First-principles data

Calculations on a substitutional manganese impurity at the aluminum site (Mn(Al)) in corundum (Al2O3) (charge -1, spin 5/2, about C3 symmetry, nucleus: Al with 6 O at 1.81 to 1.98 Å, 3.63 Å from the atom with the most spin, mean of 3 alike) with HSE06 (remark: the isotropic part lacks core polarization) yield an isotropic ²⁷Al hyperfine coupling a of 1.12 MHz and an axial ²⁷Al hyperfine coupling b (A∥ = a + 2b) of 0.43 MHz.